Simulation summary

Compound & Case & Functional & Remark & Net s spin on the atom (in its PAW sphere) [electrons] \\
\hline
melt-quenched amorphous InGaZnO4 (quench rate 270 K/ps) & H atom (neighbours Zn at 1.71 Å (which has 3 O), Zn at 1.85 Å (4 O); nearest O at 2.50 and 2.57 Å) with the most spin in its sphere at interstitial H (charge 0; as H on metal; nearest metals Zn at 1.7 Å, Zn at 1.9 Å, In at 2.7 Å, Ga at 2.9 Å and Ga at 3.1 Å) & HSE06 on r2SCAN geometries & a learned potential made the glass; the structure isn't a minimum in HSE06; this form is never the stable one in HSE06 & 0.204 \\